Simulation summary

A 2D form of S3Sb4Se3 in Pmn2_1 (1 layer) was studied in r2SCAN+D3(BJ) (remark: doubtful), where its electron affinity equals 4.29 eV.
Within DFT (PBE), V substituting for Ti (next to 4 C and 2 N) in Ti2CN in P4/mmm (1 in 16) is found to have a density of states within about 0.4 eV of the Fermi level of 0.332 states/eV per atom.
GeNi2Si(010) surface in P2_1/m (6.8 Å film) was studied in DFT (PBEsol), where its mean distance to the nearest neighbour equals 2.269 Å, its distance between the film's outermost nuclei equals 5.322 Å and its shortest distance between two atoms equals 2.241 Å.
wurtzite BN(10-10) surface (19.9 Å film) was studied in HSE06@PBE, where its ionization potential equals 7.26 eV.